HgTh(AsO₄)₂ [I4̄, #82] by r2SCAN+rVV10 → E_f -2.00 eV/atom
LiPmF₄ [I4₁/a, #88] by DFT (r2SCAN) → E_f -4.04 eV/atom
HfCu₂As₂ [P3̄m1, #164] by r2SCAN+rVV10 → E_f -0.50 eV/atom
WB₂P₄ [P6₃mc, #186] by DFT (r2SCAN) → E_f -0.43 eV/atom
TlCo2S2 [I4/mmm], no spin by DFT (r2SCAN) → E_f -0.28 eV/atom
AgCl [P6₃/mmc, #194] by r2SCAN+rVV10 → E_f -0.66 eV/atom; vs experiment: AgCl (NaCl type, Fm-3m): formation enthalpy = -30.36 kcal/mol (298 K)
YOBr [Pmmn, #59] by DFT (r2SCAN) → E_f -3.17 eV/atom
Sr₃GaP₃ [Cmce, #64] by r2SCAN+rVV10 → E_f -1.20 eV/atom
Cs₂Al₂Sb₂O₇ [P3̄m1, #164] by DFT (r2SCAN) → E_f -2.33 eV/atom
AsF5 [P63/mmc] by optB86b-vdW → E_f -2.11 eV/atom
PbThF₆ [P6̄m2, #187] by DFT (r2SCAN) → E_f -3.69 eV/atom
Ba2PdO3 [Immm] by DFT (r2SCAN) → E_f -2.20 eV/atom
ordered Sr₀.₅Ca₀.₅Pd [Fm3̄m, #225] by DFT (r2SCAN) → E_f -0.57 eV/atom
Na₂Sc₃Au₄ [I4/mmm, #139] by r2SCAN+rVV10 → E_f -0.63 eV/atom
Rh₃CuSn₂ [C2/m, #12] by DFT (r2SCAN) → E_f -0.38 eV/atom
Fe3GaAlB3 [Cmcm] by DFT (r2SCAN) → E_f -0.20 eV/atom